Calculated properties

formula & space group & system & theory & remark & result \\
\hline
O-vacancy defect in a-InGaZnO₄ cooled at 270 K ps⁻¹ & - & structure 8, 168 atoms per cell & HSE06 + transition-state theory with r2SCAN prefactors & a learned potential made the glass; not checked against measurements; corrected for the glass's own relaxation & effective activation energy of defect diffusion, charge state +2, 100 to 400 °C 1.30 eV; log10 of the diffusion pre-exponential factor D0 in cm²/s, charge state +2, 100 to 400 °C -1.9 \\
bond scission of adsorbed PF₂ that gives PF* and F* on iridium (111) & - & - & rev-vdW-DF2 & not checked against measurements & reaction energy with each species adsorbed separately 0.57 eV \\
the reaction Rh(C2H4)2Cp(g) + 1/4 CH3OH(g) → Rh(s) + 2 C2H4(g) + 5/2 C2H2(g) + 1/4 CO(g) + 1/2 H2(g) & - & - & ωB97M-V with measured sublimation enthalpies & this method missed its lab check & ΔH_rxn(298 K) 4.74 eV \\
clean TiN(100) surface & - & ordered monolayer of the thiol C12H26S (R-SH → RS* + ½ H2, R = dodecyl), packing density 3.2 molecules/nm², 2 per supercell & optB88-vdW on rev-vdW-DF2 geometries & not checked against measurements; noisy by about 0.05 eV & work function Φ of the uncoated substrate 3.19 eV \\
bulk CuCl2 & C2/m & etch reaction CuCl2(s) + TMEDA(g) → CuCl2(TMEDA)(g) (TMEDA = tetramethylethylenediamine) & r2SCAN+rVV10 & - & ΔE_rxn per atom removed (overall reaction) -0.01 eV \\
monoclinic HfO2 & P21/c & Co on Hf's site, charge +1, spin 1, about C1 symmetry, nucleus: O with 1 Co at 1.97 Å and 2 Hf at 2.36 to 2.37 Å, 1.97 Å from the atom with the most spin & PBEsol on HSE06 geometries & a lower, rearranged state exists; the ground state is unsure; another electronic state than HSE06's & isotropic hyperfine parameter a for ¹⁷O -12.0 MHz; A_dip(¹⁷O) (A∥ = A_iso + 2A_dip) -32.2 MHz; ¹⁷O quadrupole coupling constant -2.78 MHz; spin density integrated over the atom's Voronoi cell 0.513 electrons \\
RuSi (ruthenium monosilicide) & Pm-3m & V_Ru–Cl complex, Cl adjacent to 6 Si and 2 Ru & DFT (r2SCAN) & - & lowest of the three local vibrational mode energies of Cl (host atoms fixed) 23 meV; second-lowest of the three local vibrational mode energies of Cl (host atoms fixed) 29 meV; highest vibrational mode energy ħω of Cl (host atoms fixed) 36 meV \\
OH-terminated amorphous SiO₂ (4.1 groups/nm²) with Mo(CO)₅* from Mo(CO)₆ adsorption (CO given off as the byproduct) & - & reaction Mo(CO)5* + H2 → Mo(CO)4(H2)* + CO, 1.45 nm² surface unit cell, gas-phase pressure of 10 Pa & transition-state theory on HSE06-D3(BJ)//r2SCAN+rVV10 & not checked against measurements; a higher saddle may lie on the way; an unconfirmed saddle; from a constrained structure, not a true saddle; one patch of a glass that a learned potential made; the slab has a lower form & log10 of the net rate per site in s⁻¹ at 150 °C, ignoring competing reactions -9.0; log10 of the net rate per site in s⁻¹ at 250 °C, ignoring competing reactions -6.5; log10 of the net rate per site in s⁻¹ at 350 °C, ignoring competing reactions -4.9; log10 of the net rate per site in s⁻¹ at 450 °C, ignoring competing reactions -3.7 \\